| formula | system | method | remark | lower limit of log10 of the uptake rate on oxidised W over that on SiO2 at 250 °C | log10(rox-W/r_SiO2) upper bound (250 °C) |
|---|---|---|---|---|---|
| OH-terminated amorphous WO3 (4.1 groups/nm², a model for natively oxidized W) compared to OH-terminated amorphous SiO2 (4.1 groups/nm²) | initial uptake of MoCl5 after the inhibitor (dimethylamino)trimethylsilane (100 Pa; a full layer wherever it stays), precursor at 10 Pa | transition-state theory on r2SCAN+rVV10 (no better than guessing on published processes) | this method missed its lab check on sticking probabilities; first steps on ideal surfaces, not a film's selectivity; one patch of a glass that a learned potential made; the limits are for a further step that takes 1 s or no time; the slab has a lower form; this approach missed its lab check on selectivity; uptake on oxidised W may be too high | 0.9 | 4.1 |